DFT results

According to RPBE//rev-vdW-DF2, surface decomposition of Rh(C2H4)* to Rh* + C2H4* over Rh(100) (remark: an earlier saddle may be higher) has a transition-state energy relative to the adsorbed reactant of 0.65 eV. According to optB88-vdW//rev-vdW-DF2, Si2H6(a) → SiH3SiH2(a) + H(a) on Si-terminated t-MoSi2(112) predosed to a coverage of 4.8 Cl atoms/nm² (periodic surface cell of 1.24 square nanometres) (remark: the same calculation in rev-vdW-DF2 missed its lab check on clean surfaces' barriers; the surface itself rearranges; the layer rearranges into a higher form than its reference, and a lower one may exist; only an estimate, as no saddle converged) has a transition-state energy relative to the adsorbed reactant of 0.46 eV, a reverse Ea relative to isolated adsorbed products of 0.78 eV and a coverage-induced shift of the transition-state energy from its clean-surface value, both relative to the gas phase of -0.02 eV. At the rev-vdW-DF2 level, the reaction Ir(MeCp)(cod)* → Ir(cyclo[CCH2CH2CHCHCH2CH2CH])(MeCp)* + H* on Ir(211) precovered with 1.1 (MeCp) per nm² (1.82 nm² cell, cod: 1,5-cyclooctadiene) (remark: this method missed its lab check on clean surfaces' barriers; an adsorbate's ring lies on the surface, and has nearly left its metal) shows a transition-state energy relative to the adsorbed reactant of 0.16 eV. At the optB88-vdW//rev-vdW-DF2 level, the reaction AlI3* → AlI2* + I* on Al-terminated θ-CuAl2(001) precovered with 2.2 acac per nm² (1.83 nm² cell, acac: acetylacetonate) (remark: the same calculation in rev-vdW-DF2 missed its lab check on clean surfaces' barriers; the layer rearranges into a higher form than its reference, and a lower one may exist; the layer has a lower arrangement that the search missed; the surface itself rearranges) shows a transition-state energy relative to the adsorbed reactant of 0.21 eV. At the optB88-vdW//rev-vdW-DF2 level, HCHO* → HCO* + H* on Ru(0001) precovered with 2.9 PF3/nm² (periodic surface cell of 1.02 square nanometres) (remark: the same calculation in rev-vdW-DF2 missed its lab check on clean surfaces' barriers) shows a transition-state energy relative to the adsorbed reactant of 0.27 eV, a reverse Ea relative to isolated adsorbed products of 0.53 eV and a coverage-induced shift of the transition-state energy from its clean-surface value, both relative to the gas phase of 0.00 eV. According to r2SCAN+rVV10//rev-vdW-DF2, the reaction NiCp(NO)* → Ni(cyclo[CCHCHCHCH])(NO)* + H* on Ni/Si-terminated NiSi(111) precovered with 4.3 I per nm² (periodic surface cell of 1.16 square nanometres) (remark: the same calculation in rev-vdW-DF2 missed its lab check on clean surfaces' barriers; the layer rearranges into a higher form than its reference, and a lower one may exist; the barrier may be too high, as the path starts above the reactants' lowest state) has a transition-state energy relative to the adsorbed reactant of 2.15 eV. At the rev-vdW-DF2 level, the reaction Al(CH3CH(CH2)CH3)2(EtCp)* → Al(CH3CH(CH2)CH3)2* + (EtCp)* on Al/Ru-terminated RuAl(110) (remark: this method missed its lab check; an adsorbate's ring lies on the surface, and has nearly left its metal) shows a transition-state energy relative to the adsorbed reactant of 0.23 eV. According to r2SCAN+rVV10//rev-vdW-DF2, the reaction Al(C2H5)2(Cp)* → Al(C2H5)(Cp)* + C2H5* on Al/Cu-terminated η2-CuAl(001) (axes b < c < a) (remark: the same calculation in rev-vdW-DF2 missed its lab check; an adsorbate's ring lies on the surface, and has nearly left its metal) has a transition-state energy relative to the adsorbed reactant of 0.19 eV. At the rev-vdW-DF2 level, MoO2Br2* → MoO2Br* + Br* on Si-terminated Mo3Si(110) with 8.9 Si/nm² preadsorbed (periodic surface cell of 1.35 square nanometres) (remark: this method missed its lab check on clean surfaces' barriers) shows a transition-state energy relative to the adsorbed reactant of 0.26 eV, a TS energy vs. gas-phase reactant of -2.42 eV and a coverage-induced shift of the transition-state energy from its clean-surface value, both relative to the gas phase of 0.46 eV. According to rev-vdW-DF2, breakdown of SiClN(CH3)2 already adsorbed on Co/Si-terminated CoSi2(110) into N(CH3)2* and SiCl* (remark: this method missed its lab check) has a transition-state energy relative to the adsorbed reactant of 0.48 eV. According to optB88-vdW//rev-vdW-DF2, breakdown of Hf(CH3O)(CH3) already adsorbed on Hf/N-terminated HfN(100) into Hf(CH3O)* and CH3* (remark: the same calculation in rev-vdW-DF2 missed its lab check) has a transition-state energy relative to the adsorbed reactant of 1.44 eV. According to rev-vdW-DF2, the reaction MoCp(CO)2(NO)* → Mo(cyclo[CCHCHCHCH])(CO)2(NO)* + H* on Mo(110) precovered with 9.1 NH per nm² (1.75 nm² cell) (remark: this method missed its lab check on clean surfaces' barriers; the layer has a lower arrangement that the search missed; the barrier may be too high, as the path starts above the reactants' lowest state) has a transition-state energy relative to the adsorbed reactant of 2.11 eV, a TS energy vs. gas-phase reactant of -3.07 eV and a coverage-induced shift of the transition-state energy from its clean-surface value, both relative to the gas phase of 1.07 eV. At the optB88-vdW//rev-vdW-DF2 level, the reaction NiCp(NO)* → Ni(Cp)* + NO* on Si-terminated NiSi2(111) precovered with 2.6 N(CH3)2 per nm² (1.15 nm² cell) (remark: the same calculation in rev-vdW-DF2 missed its lab check on clean surfaces' barriers) shows a transition-state energy relative to the adsorbed reactant of 0.41 eV and a TS energy vs. gas-phase reactant of -1.07 eV. According to optB88-vdW//rev-vdW-DF2, the reaction Ni(iPr-amd)2* → Ni(CH3CH(CH3)NC(CH3)NC(CH3)CH3)(iPr-amd)* + H* on Al/Ni-terminated NiAl(110) precovered with 0.6 iPr-amd per nm² (1.64 nm² cell, iPr-amd: N,N'-diisopropylacetamidinate) (remark: the same calculation in rev-vdW-DF2 missed its lab check on clean surfaces' barriers; the layer rearranges into a higher form than its reference, and a lower one may exist) has a transition-state energy relative to the adsorbed reactant of 1.47 eV. According to RPBE//rev-vdW-DF2, the loss of one F atom from adsorbed SiHF3 to the Pt(111) surface, leaving SiHF2* and F* (remark: it probably has a faster way to split; DFT didn't follow the whole path; the reactant is unbound in this method, so this means little) has a transition-state energy relative to the adsorbed reactant of 1.47 eV. According to optB88-vdW//rev-vdW-DF2, the reaction SiH3N(CH3)2* → N(CH3)2* + SiH3* on Co/Si-terminated CoSi(100) precovered with 3.4 N(CH3)2 per nm² (periodic surface cell of 1.17 square nanometres) (remark: the same calculation in rev-vdW-DF2 missed its lab check on clean surfaces' barriers; the layer rearranges into a higher form than its reference, and a lower one may exist; it may split as it lands; the barrier may be too high, as the path starts above the reactants' lowest state) has a transition-state energy relative to the adsorbed reactant of 1.51 eV. According to rev-vdW-DF2, the reaction WBr5* → WBr4* + Br* on Si-terminated tetragonal WSi2(112) precovered with 4.8 CH3 per nm² (periodic surface cell of 1.24 square nanometres) (remark: this method missed its lab check on clean surfaces' barriers; the surface itself rearranges; the layer rearranges into a higher form than its reference, and a lower one may exist) has a transition-state energy relative to the adsorbed reactant of 0.32 eV and a coverage-induced shift of the transition-state energy from its clean-surface value, both relative to the gas phase of 2.87 eV. According to rev-vdW-DF2, SiH3N(CH3)2* → N(CH3)2* + SiH3* on TaSi2(10-12) with Si termination and a CH3 precoverage of 7.9 per nm² (periodic surface cell of 1.53 square nanometres) (remark: this method missed its lab check on clean surfaces' barriers; the surface itself rearranges; an adsorbed state may be short-lived; it may split as it lands; the layer has a lower arrangement that the search missed; the saddle has no imaginary mode on a rigid slab; the layer rearranges into a higher form than its reference, and a lower one may exist) has a transition-state energy relative to the adsorbed reactant of 1.43 eV. At the r2SCAN+rVV10//rev-vdW-DF2 level, the reaction Rh(CH2CHCH2)(CO)2* → Rh(CH2CHCH2)(CO)* + CO* on Si-terminated MnP-type RhSi(011) (axes b < a < c) precovered with 20.2 Rh per nm² (periodic surface cell of 1.58 square nanometres) (remark: the same calculation in rev-vdW-DF2 missed its lab check on clean surfaces' barriers; an adsorbed state may be short-lived; it may split as it lands; the surface itself rearranges) shows a transition-state energy relative to the adsorbed reactant of 0.22 eV. According to optB88-vdW//rev-vdW-DF2, the reaction Al(CH3)2Cl* → Al(CH3)Cl* + CH3* on Al-terminated γ-TiAl(110) precovered with 4.4 N(CH3)2 per nm² (periodic surface cell of 1.37 square nanometres) (remark: the same calculation in rev-vdW-DF2 missed its lab check on clean surfaces' barriers) has a transition-state energy relative to the adsorbed reactant of 1.22 eV and a TS energy vs. gas-phase reactant of 0.57 eV. At the rev-vdW-DF2 level, the reaction Al(C2H5)F* → Al(C2H5)* + F* on Al-terminated D023-ZrAl3(110) (remark: this method missed its lab check) shows a transition-state energy relative to the adsorbed reactant of 0.44 eV. At the optB88-vdW//rev-vdW-DF2 level, surface decomposition of HCHO* to CH2* + O* on the Al termination of Ni2Al3(10-11) (remark: the same calculation in rev-vdW-DF2 missed its lab check) shows a transition-state energy relative to the adsorbed reactant of 0.78 eV and a TS energy vs. gas-phase reactant of -1.91 eV. According to r2SCAN+rVV10//rev-vdW-DF2, the elementary step SiFN(CH3)2* + * → N(CH3)2* + SiF* on Si-terminated Mo5Si3(110) (remark: the same calculation in rev-vdW-DF2 missed its lab check) has a transition-state energy relative to the adsorbed reactant of 1.10 eV. According to r2SCAN+rVV10//rev-vdW-DF2, the reaction NO* → N* + O* on Si-terminated HfSi(210) (axes b < c < a) (remark: the same calculation in rev-vdW-DF2 missed its lab check) has a transition-state energy relative to the adsorbed reactant of 0.63 eV.